With r2SCAN, we obtain for cubic BaPdSi [P2$_1$3] a relative increase in electrical resistivity with temperature at 300 K of 0.37 % per K, a 77 K resistivity of 6.1 μΩ·cm, a resistivity of a 8 nm nanowire along the most favorable of the three axes at 300 K of 89 μΩ·cm, an electronic mean free path λ at T = 300 K weighted by contribution to the current of 12 nm, a Drude relaxation time at 300 K of 25 fs and a Wiedemann–Franz estimate of κ$_e$ at T = 300 K of 19 W/m·K.

Calculations on orthorhombic LiTbO$_2$ [Pnma] (absolute temperature 300 K) with r2SCAN yield a phononic part of the thermal conductivity of 5.7 W/m·K, an isotopically pure lattice thermal conductivity of 5.7 W/m·K, a lattice contribution to the thermal conductivity with 100 nm grains of 3.6 W/m·K, a thermal diffusivity of the lattice of 2.2 mm²/s, a volumetric heat capacity at constant volume of 2.61 MJ/(m³ K) and a specific-heat-weighted anharmonic phonon linewidth in percent of frequency of 4.2.